## LaTiGe2 (Cmcm), (001) surface, 8.3 Å film
PBE results
N(E) within ~0.2 eV of EF: 1.055 states/eV per atom

## PtPdGeSi (P21/m, No. 11), (010) surface plane, 3.6 Å thick
PBE results
N(E) within ~0.2 eV of EF: 0.661 states/eV per atom

## NiAl3 (C2/m), (010) surface, 6.9 Å film
LDA results
N(E) within ~0.2 eV of EF: 0.464 states/eV per atom

## TiMoC (P3m1, No. 156), (11-20) surface plane, 4.5 Å thick
PBEsol results
N(E) within ~0.2 eV of EF: 0.826 states/eV per atom

## GeSiC (P3m1, No. 156), (11-20) surface plane, 5.0 Å thick
PBEsol results
N(E) within ~0.2 eV of EF: 0.247 states/eV per atom

## WTiN2 (P-3m1, No. 164), (11-20) surface plane, 8.6 Å thick
PBE results
N(E) within ~0.2 eV of EF: 0.455 states/eV per atom

## RuIr (P-6m2, No. 187), (11-20) surface plane, 9.6 Å thick
PBE results
N(E) within ~0.2 eV of EF: 1.439 states/eV per atom

## W, (110) film, about 11 Å thick, with Ag for the outermost W
optB86b-vdW results
N(E) within ~0.2 eV of EF: 0.667 states/eV per atom

## CoCu2Ti (P4mm)
PBEsol results
remark: doubtful
N(E) within ~0.2 eV of EF: 0.566 states/eV per atom

## RuNiAl2 (P4/mmm, No. 123)
PBE results
N(E) within ~0.2 eV of EF: 0.351 states/eV per atom
average Fermi velocity: 5.304 10⁵ m/s

## PtGe2 (Pnnm, No. 58), (010) surface plane, 9.4 Å thick
rSCAN results
N(E) within ~0.2 eV of EF: 0.540 states/eV per atom

## B2 NiAl (Pm-3m, No. 221), (110) surface plane, 8.1 Å thick
r2SCAN results
N(E) within ~0.2 eV of EF: 0.474 states/eV per atom

## YTaGa6 (I4mm, No. 107)
PBE results
N(E) within ~0.2 eV of EF: 0.325 states/eV per atom
VRH shear modulus G: 53.41 GPa
isotropic Young's modulus in the Voigt–Reuss–Hill (VRH) scheme: 132.1 GPa
elastic modulus C11: 150.8 GPa
elastic modulus C12: 59.01 GPa
elastic modulus C13: 53.45 GPa

## WMo (Cmmm, No. 65), (010) surface plane, 8.9 Å thick
LDA (VWN) results
N(E) within ~0.2 eV of EF: 0.824 states/eV per atom

## Ra (Im-3m, No. 229)
r2SCAN+SOC results
N(E) within ~0.2 eV of EF: 1.134 states/eV per atom
average Fermi velocity: 3.597 10⁵ m/s

## ZrTiNb2N4 (C2/m, No. 12), (010) surface plane, 7.8 Å thick
rev-vdW-DF2 results
N(E) within ~0.2 eV of EF: 0.583 states/eV per atom

## Fe2NiO3, thin (001)-oriented layer, thickness ~13 Å, Cr replacing the outermost Fe atoms
PBE results
remark: doubtful
N(E) within ~0.2 eV of EF: 0.661 states/eV per atom
spin polarization P close to the Fermi level: -6.42 %

## OsRuB4 (Pmm2, No. 25), (110) surface plane, 12.2 Å thick
PBE results
N(E) within ~0.2 eV of EF: 0.299 states/eV per atom

## NbW4 (Fmmm, No. 69), (010) surface plane, 4.5 Å thick
PBE results
N(E) within ~0.2 eV of EF: 1.044 states/eV per atom

## η2-AlCu, (100) surface plane, 6.0 Å thick
PBE results
N(E) within ~0.2 eV of EF: 0.350 states/eV per atom

## 1T-TaSe2 (P-3m1, No. 164)
r2SCAN results
N(E) within ~0.2 eV of EF: 0.457 states/eV per atom
average Fermi velocity: 5.884 10⁵ m/s

## hcp Pb (P63/mmc, No. 194), (0001) surface plane, 14.6 Å thick
WC results
N(E) within ~0.2 eV of EF: 0.628 states/eV per atom

## ZrTiSi2 (Pmn21, No. 31), (010) surface plane, 20.3 Å thick
PBEsol results
N(E) within ~0.2 eV of EF: 0.472 states/eV per atom

## WMn (Cmmm, No. 65), (010) surface plane, 10.7 Å thick
PBEsol results
N(E) within ~0.2 eV of EF: 1.052 states/eV per atom
spin polarization P close to the Fermi level: 26.49 %
max. atomic spin moment ms: 1.719 μB